Q: What does hybrid DFT (HSE06) give for a Si dangling bond (backed by three N) with Sb in place of the Si near the interface of SiO2 on Si3N4 (6.8 Å into the amorphous Si3N4 from interface 1) (remark: one site in one model; shallow levels aren't counted; the defect moves or rebonds away from this site)?
A: The preferred charge state for a Fermi level at the valence band top of amorphous Si<sub>3</sub>N<sub>4</sub> is 1 e and the stable charge state at the CBM of amorphous Si<sub>3</sub>N<sub>4</sub> is -2 e.